## TiNbC₂ (P4/mmm)
GGA-PBEsol results
shear modulus G: 215 GPa
E: 520 GPa

## Lu₃BS₆ (Cmc2₁)
r2SCAN+D3 results
shear modulus G: 38 GPa
E: 97 GPa

## Sc₄GaGe₃O₄ (P4̄m2)
r²SCAN results
shear modulus G: 48 GPa
E: 125 GPa

## garnet-type La₃Sc₂Ga₃O₁₂
r²SCAN results
shear modulus G: 75 GPa
E: 192 GPa

## LiBa₂GaP₂H₂ (P4̄m2)
r²SCAN results
shear modulus G: 32 GPa
E: 79 GPa

## ScBe₆C₄ (R3̄m)
r²SCAN results
shear modulus G: 186 GPa
E: 424 GPa

## SnBi₂Sb₂ (P3̄m1)
r²SCAN results
shear modulus G: 20 GPa
E: 50 GPa

## Zr3Al (Pm-3n)
r²SCAN results
shear modulus G: 54 GPa
E: 137 GPa
experimental value: Zr3Al (L1_2, Pm-3m): Young's modulus = 135 GPa

## Mg₅SnO₄(BO₃)₂ (P2/m)
r²SCAN results
shear modulus G: 88 GPa
E: 220 GPa

## Hf₄Ni₃CuSn₄ (P4̄3m)
r²SCAN results
shear modulus G: 81 GPa
E: 202 GPa

## Er₇In₉O₂₄ (R3̄)
r²SCAN results
shear modulus G: 62 GPa
E: 165 GPa

## NaLi₂Al₃(N₃)₃N₃ (Pmn2₁)
r2SCAN+rVV10 results
shear modulus G: 38 GPa
E: 96 GPa

## HgCd₂ZnSe₄ (Pmn2₁)
r2SCAN+rVV10 results
shear modulus G: 16 GPa
E: 45 GPa

## RbTe₂O₆ (Fd3̄m)
r²SCAN results
shear modulus G: 66 GPa
E: 168 GPa

## Ta₃NbC₄ (Pm3̄m)
r²SCAN results
shear modulus G: 226 GPa
E: 554 GPa

## LiMgPdSn-type TiFeCoAl
r²SCAN results
shear modulus G: 149 GPa
E: 361 GPa